DFT results

Y3GaO in Cmcm, #63 / r2SCAN meta-GGA / bulk modulus K 86 GPa